compound; space group; system; method; valence band maximum below the vacuum level [eV]
Cd3F2Br4(100) slab; I4/mmm; 4.1 Å film; PBE+D4; 6.57
chalcopyrite silver indium diselenide(110) slab; -; 8.6 Å film; GGA-PBEsol; 5.62
In2AlP3(010) slab; Imm2; 12.2 Å film; HSE06@PBE; 5.70
CaHgF4(100) slab; Cmmm; 10.9 Å film; GGA-PBEsol; 7.83